Simulation summary

Within DD-PBE0 on HSE06 geometries, a defect pair of a lithium interstitial defect and hafnium-site scandium in baddeleyite-type hafnium dioxide (charge +1, spin 1/2, about C1 symmetry, nucleus: O with 3 Hf at 2.03 to 2.18 Å, 2.79 Å from the atom with the most spin) (remark: the sign means little, as η is near 1) is found to have a quadrupole coupling eQVzz/h of ¹⁷O of 1.27 MHz.